Calculated properties

When one He atom captured by the N monovacancy in WN (space group #221) is calculated with RPBE on rescaled r2SCAN geometries (remark: not checked against measurements; a site further from the vacancy may bind it more), the base-10 logarithm of the number of vacancies per host atom needed to bind half of the helium atoms at 100 °C is -2.3, the base-10 logarithm of the number of vacancies per host atom needed to bind half of the helium atoms at 400 °C is -1.8 and the base-10 logarithm of the number of vacancies per host atom needed to bind half of the helium atoms at 800 °C is -1.6.
We ran RPBE on rescaled r2SCAN geometries on one He atom captured by the Nb monovacancy in NbAl3 (space group #139) (remark: not checked against measurements) and found that its base-10 logarithm of the number of vacancies per host atom needed to bind half of the helium atoms at 100 °C is -38.2, its base-10 logarithm of the number of vacancies per host atom needed to bind half of the helium atoms at 400 °C is -21.5 and its base-10 logarithm of the number of vacancies per host atom needed to bind half of the helium atoms at 800 °C is -13.7.